Computed values

Li2ScZr4Se8 (C2/m)
functional: r2SCAN
compression modulus: 68 GPa

CoB (cobalt monoboride) (Cmcm, No. 63)
functional: r2SCAN
ρ: 7.58 g/cm3
cohesive energy of the solid: 5.73 eV atom⁻¹
total density of states (TDOS) at EF: 0.299 per eV per atom
expt.: CoB (Pnma): density = 7.25 g/cm³ (291 K)

Hf₃O₃N₂ (R3̄m, No. 166)
functional: r2SCAN
calculated Kane energy at the minimum direct band gap: 0.02 eV

ZnAgPd₂ (I4/mmm, No. 139), (211) face
functional: r2SCAN
work function φ: 4.45 eV

Li3Y13O10N6 (P4/mmm)
functional: r2SCAN
atomic volume: 13.5 Å³ per atom

AlGaCdSiAs₄ (I4̄, No. 82), (121) face
functional: r2SCAN
surface energy γ: 0.77 J m⁻²

ScLiCs₂F₆ (Fm3̄m, No. 225)
functional: HSE06
calculated E_gap: 9.14 eV

MgAg₂GeTe₄ (Pmn2₁, No. 31)
functional: HSE06
calculated E_gap: 0.93 eV

BiNiCoZr₂BaSb₂ (P3m1, No. 156)
functional: r2SCAN
shear modulus: 48 GPa
Young's modulus E: 119 GPa

AlY₂TeSeBr₅ (C2, No. 5)
functional: HSE06
calculated E_gap: 3.49 eV

Au₅Sc₆ (Immm, No. 71), (112) face
functional: r2SCAN
work function φ: 3.33 eV

PtCo₂Rb₂Te₆ (P3̄1m, No. 162)
functional: r2SCAN
ρ: 6.09 g/cm3
E_hull (compound itself excluded from the hull): 54 meV/atom
cohesive energy of the solid: 3.24 eV atom⁻¹

VLiCs₂O₄ (Cmc2₁, No. 36), (010) face
functional: r2SCAN
valence band maximum below the vacuum level: 4.20 eV

BeZn₂MgS₄ (I4̄2m, No. 121)
functional: r2SCAN+rVV10
atomic volume: 18.7 Å³ per atom

BaNa₂O (P4/nmm, No. 129), (112) face
functional: r2SCAN
surface energy γ: 0.29 J m⁻²

IrSc₃O₆ (R3̄, No. 148)
functional: HSE06
calculated Eg (direct): 3.88 eV